Computed values

Hf3Si2 (P4/mbm), (101) surface, 4.8 Å film; DFT-HSE06 (remark: doubtful: it includes the strain energy of another functional's geometry); surface formation energy 2.49 J/m2
(11-20)-oriented hexagonal Mg4Pt2GaSi surface (No. 187), thickness t = 10.8 Å; v2-sregTM; calculated band gap 0.00 eV
(100)-oriented tetragonal Cs2SnCl3Br surface (No. 107), thickness t = 5.5 Å; DFT-PBEsol; VBM depth below vacuum 4.84 eV
(10-10)-oriented rhombohedral Sc4RhCu2Ga surface (No. 166), thickness t = 4.0 Å; r2SCAN+D3(BJ); E_vac − EF 3.25 eV